Within r²SCAN, NaLa2IrO6 (No. 14) is found to have an electron density-of-states effective mass of 9.8 m_e, a conduction band effective density of states Nc at 300 K of 7.7e+20 cm⁻³, a gap to the next-higher conduction band in the same spin channel of 0.00 eV, an effective mass of a hole (m*h) of 28 m_e, a density of states effective mass of holes of 14 m_e and an effective density of states at the valence band edge at 300 K of 1.3e+21 cm⁻³.